Computed values

With LDA, we obtain for a (001)-oriented surface of yttrium mononitride (YN) [Fm-3m, #225] (thickness t = 9.6 Å) a surface energy σ of 1.24 J/m^2.
Calculations on the (11-20) surface of wurtzite GaP [P63mc] (7.8 Å film) with PBEsol+D3(BJ) yield a surface energy σ of 1.04 J/m^2. In experiments on GaP (F-43m), the surface energy is 2 J/m² (single crystal, (111) face, indentation bend fracture).
Calculations on a (100)-oriented surface of zirconium oxide (ZrO2) [Pca21, #29] (thickness t = 10.5 Å) with rigid-ion Morse (force field) yield a surface energy σ of 2.40 J/m^2. When ZrO2 (monoclinic, P21/c) is measured, the mean surface energy is 2.9 J/m² (surface enthalpy, hydrated surface, averaged over facets, calorimetry on nanoparticles).
Calculations on the ζ-Fe2N-type tungsten semicarbide (001) surface (thickness t = 10.4 Å) with SevenNet-0 (machine-learned potential) yield a surface energy σ of 3.93 J/m^2.
Calculations on the SrCd2Sb2 (11-20) surface [P-3m1, #164] (thickness t = 4.7 Å) with PBEsol yield a surface energy σ of 0.49 J/m^2.
Calculations on the (11-20) surface of SnPbGe2 [R3m] (4.5 Å film) with LDA yield a surface energy σ of 0.70 J/m^2.
Calculations on the (11-20) surface of 1H-CaAlSi [P-6m2] (4.2 Å film) with PBEsol yield a surface energy σ of 1.14 J/m^2.
With PBEsol, we obtain for the zinc-blende aluminium phosphide (110) surface [F-43m, #216] (thickness t = 5.8 Å) a surface energy σ of 1.06 J/m^2.
With TPSS, we obtain for the (001) surface of KF [Fm-3m] (10.8 Å film) (remark: doubtful: it includes the strain energy of another functional's geometry) a surface energy σ of 0.15 J/m^2.
With r2SCAN+rVV10, we obtain for the W2Mo (100) surface [C2/m, #12] (thickness t = 9.5 Å) (remark: doubtful: it includes the strain energy of another functional's geometry) a surface energy σ of 4.26 J/m^2.
Calculations on a (100)-oriented surface of sodium nitrite (NaNO2) [Imm2, #44] (thickness t = 7.1 Å) with PBE+D2 (remark: doubtful: it includes the strain energy of another functional's geometry) yield a surface energy σ of 0.31 J/m^2.
With LDA, we obtain for the Sc2AlIn3N6 (010) surface [C2/m, #12] (thickness t = 4.8 Å) a surface energy σ of 2.29 J/m^2.